Formula	Space group	Case	Theory	Result
SrAl2	Fd-3m	on the lattice of SrPd2	DFT (PBE)	mean distance to the nearest neighbour 2.967 Å; mean distance from the Al site to its 6 nearest neighbours 2.805 Å
ordered In0.5Ga0.5As	R3m, No. 160	on the lattice of InGaP2	DFT (PBEsol)	mean distance to the nearest neighbour 2.408 Å; mean distance from the As site to its 4 nearest neighbours 2.455 Å
ZrO2	Pbcn, No. 60	+4.5% shear strain between [100] and [001]	DFT (PBEsol)	mean distance to the nearest neighbour 2.068 Å; shortest distance from Zr to its first shell of neighbours 2.023 Å; longest distance from Zr to its first shell of neighbours 2.190 Å
α-NaOH	Cmcm, No. 63	-1.5% uniaxial strain along [100], other dimensions held	DFT (PBE)	mean distance to the nearest neighbour 1.427 Å; shortest distance from Na to its first shell of neighbours 2.341 Å; longest distance from Na to its first shell of neighbours 2.429 Å
Hf3Ti4N7	Immm	+1.2% shear strain between [100] and [010]	DFT (PBE)	mean distance to the nearest neighbour 2.159 Å; shortest distance from N to its first shell of neighbours 2.127 Å; longest distance from N to its first shell of neighbours 2.265 Å
MoVN2	Pmm2, No. 25	on the lattice of NbVN2	DFT (r2SCAN)	mean distance to the nearest neighbour 2.137 Å; mean distance from the Mo site to its 6 nearest neighbours 2.171 Å
ScBSe3	I-4m2, No. 119	+3% biaxial strain in the (001) plane, other dimensions held	DFT (PBE)	mean distance to the nearest neighbour 2.377 Å; shortest distance from B to its first shell of neighbours 2.202 Å; longest distance from B to its first shell of neighbours 2.202 Å
AlB7N8	Cm	+3% biaxial strain in the (001) plane, other dimensions held	DFT (PBE)	mean distance to the nearest neighbour 1.594 Å; shortest distance from Al to its first shell of neighbours 1.805 Å; longest distance from Al to its first shell of neighbours 1.846 Å
Co2AlPb2	P-3m1, No. 164	+2% biaxial strain in the (0001) plane, other dimensions held	DFT (LDA)	mean distance to the nearest neighbour 2.520 Å; shortest distance from Al to its first shell of neighbours 2.430 Å; longest distance from Al to its first shell of neighbours 2.430 Å
SbScSeTe2	-	sheet	DFT (PBE)	mean distance to the nearest neighbour 2.907 Å; height between the outermost atoms 6.893 Å; lattice constant a 4.138 Å; mean distance from the Sc site to its 6 nearest neighbours 2.877 Å
Hf3Zr3SiC2N3	Cm	+1.6% biaxial strain in the (001) plane, other dimensions held	DFT (PBEsol)	mean distance to the nearest neighbour 2.261 Å; shortest distance from C to its first shell of neighbours 2.310 Å; longest distance from C to its first shell of neighbours 2.404 Å
BiVTe3	-	sheet	DFT (PBE)	mean distance to the nearest neighbour 2.887 Å; height between the outermost atoms 6.857 Å; lattice constant a 4.224 Å; mean distance from the V site to its 6 nearest neighbours 2.827 Å